| Compound | Space group | Case | Functional | Remark | Result |
|---|---|---|---|---|---|
| B2 CoSi | - | substitutional Cd on the Co site, 1 in 16 | PBEsol | - | ΔE_sub 4.7 eV |
| InGa6N7 | R3, #146 | neutral N monovacancy (site 3 of 3), 28-atom cell | r²SCAN | - | mean outward relaxation of the nearest neighbours around the defect -0.030 Å; maximum atomic displacement in the host lattice 0.077 Å |
| Zr2Si | I4/mcm, #140 | - | r2SCAN+SOC | - | D(E) averaged from about 0.4 eV below to about 0.4 eV above EF 0.528 states/eV per atom |
| Pt2InS3 | P-3m1 | - | rSCAN | doubtful: it includes the strain energy of another functional's geometry | formation energy -0.5 eV per atom |
| Be2SnSiSbAs3 | P1, #1 | - | r²SCAN | - | bulk modulus K 70 GPa |
| W2CoNi2Si4 | Imm2, #44 | - | HSE06 | - | calculated energy gap 0.0 eV |
| Ga8RhSe7 | C2/m, #12 | close pair | r2SCAN+D3(BJ) | - | pair interaction energy (negative = attractive) -1.361 eV |
| MgLaGa2Al | I-4m2, #119 | neutral Mg-on-Ga antisite defect, 25-atom cell | r2SCAN+SOC | - | D(E) averaged from about 0.4 eV below to about 0.4 eV above EF 0.370 states/eV per atom |
| BaNiGe | Pnma | In substituting for Ge, 1 in 8 | vdW-DF2 | - | D(E) averaged from about 0.4 eV below to about 0.4 eV above EF 0.643 states/eV per atom |
| BaMgPt2Al | I-4m2 | (100) surface, 4.3 Å film | HSE06 | doubtful | D(E) averaged from about 0.2 eV below to about 0.2 eV above EF 0.456 states/eV per atom |
| Ir8Rh | I4/mmm | (100) surface, 8.1 Å film | r²SCAN | - | surface energy per unit area 3.2 J m⁻² |
| MgPbBr4 | P2/m, #10 | substitutional Sn on the Pb site, 1 in 4 | r2SCAN+rVV10 | - | ΔE_sub 0.7 eV |
| ZrTeS2 | Pm, #6 | - | LDA | - | volume per atom 22 Å3/atom |
| Ti2PtSi2 | P4/mbm, #127 | neutral Ti monovacancy, 30-atom cell, from the pure elements | PBEsol | - | formation energy E_f 2.5 eV |
| SrNi4O8 | R-3m, #166 | substitutional S on the Ni site (site 1 of 2), 1 in 8 | PBEsol | - | a-axis lattice constant 5.651 Å; c 17.10 Å; average distance from the dopant site to its 6 nearest neighbors 1.698 Å; relative change in mean atomic volume -2.693 % |
| Hf7TiC6N2 | Cm | neutral N vacancy (site 1 of 2), 32-atom cell | r²SCAN | - | D(E) averaged from about 0.4 eV below to about 0.4 eV above EF 0.173 states/eV per atom |
| Cd3HgZn3S7 | R3m, #160 | neutral Cd monovacancy (site 2 of 3), 42-atom cell | HISS | doubtful: the moment doesn't fit the electron count, so bands are partly filled on this k-mesh | calculated largest eigenvalue gap in the neighborhood of the Fermi level 1.843 eV; calculated gap between the highest occupied and lowest unoccupied levels 0.000 eV; net spin magnetization integrated over the cell 1 μB; max. atomic spin moment ms 0.536 μB |
| Sn5Ge3Si4 | Pm, #6 | substitutional P on the Sn site (site 5 of 5), 1 in 10 | PET-OMAD-S (machine-learned potential) | - | ΔE_sub 0.0 eV |
| Sr3Ga4 | Immm, #71 | (100) slab, 4.3 Å film | PBEsol | - | E_vac − EF 2.7 eV |
| MnCoS2 | P-4m2, #115 | sheet, 3 layers | rev-vdW-DF2 | - | E_vac − EF 5.1 eV |
| Ag8Sb | I4/mmm | - | MACE-MPA-0 (machine-learned potential) | without LO-TO splitting | top zone-centre optical mode 126 cm^-1 |
| ordered Ta0.8Nb0.2Mo | P4/mmm, #123 | (101) slab, 9.4 Å film | PBEsol | - | E_vac − EF 4.0 eV |
| RhNi4 | I4/m, #87 | - | r²SCAN | - | a-axis lattice constant 5.641 Å; c 3.553 Å; calculated density 9.919 g/cc; mean nearest-neighbour (NN) spacing 2.481 Å; minimum atomic pair distance r_min 2.471 Å |
| TiNi2Ga | P4/mmm | (110) surface, 8.5 Å film | LDA | - | D(E) averaged from about 0.2 eV below to about 0.2 eV above EF 0.796 states/eV per atom |
| YbFe4Ge2 | P42/mnm, #136 | (100) slab, 3.5 Å film | PBEsol | doubtful | spin polarisation near the Fermi level -24.50 % |
| Cs2SnF6 | Fm-3m | - | PBEsol | - | elastic constant C44 5.51 GPa; Hill-averaged Poisson ratio 0.324 |
| Mg6ZnAl | P-6m2, #187 | - | LDA | - | D(E) averaged from about 0.4 eV below to about 0.4 eV above EF 0.373 states/eV per atom |
| HfZrAg | P4/nmm, #129 | - | r²SCAN | - | a-axis lattice constant 3.139 Å; c 12.71 Å; calculated density 10.01 g/cc; mean nearest-neighbour (NN) spacing 3.022 Å; minimum atomic pair distance r_min 2.867 Å |
| LaYSc6 | P-6m2 | - | MS0 | - | D(E) averaged from about 0.4 eV below to about 0.4 eV above EF 1.578 states/eV per atom |
| Ni2SnSb | - | (010) film, about 10 Å thick (on the ordered crystal's own axes) | N12 | - | D(E) averaged from about 0.2 eV below to about 0.2 eV above EF 0.592 states/eV per atom |
| ZrTi4Ir | C2/m, #12 | (100) slab, 8.1 Å film | HSE06 | - | E_vac − EF 3.5 eV |
| Nb3Mo3CN5 | P3m1, #156 | substitutional Si on the C site, 1 in 4 | PBEsol | - | ΔE_sub 3.8 eV |